Measurements on unstrained NaF (Fm-3m) find a band gap of 11.5 eV (approximate value).
Task: estimate the GW (G0W0@PBE) result for rock salt NaF (ε$_{biax}$ = +1% in the (111) plane).
Answer: computed smallest direct gap 10.32 eV

Task: estimate the DFT-PBEsol result for InSc$_4$YN$_6$ (P4mm, tetragonal).
Answer: volume 12 Å³ per atom

Task: estimate the optB88-vdW result for IrNi2Cu (Cmcm) (remark: doubtful: it includes the strain energy of another functional's geometry).
Answer: energy relative to the Pmmm order -10.13 meV/atom

Task: estimate the PET-OMAD-S (machine-learned potential) result for 2H-Si$_{0.5}$Ge$_{0.5}$.
Answer: volume 21 Å³ per atom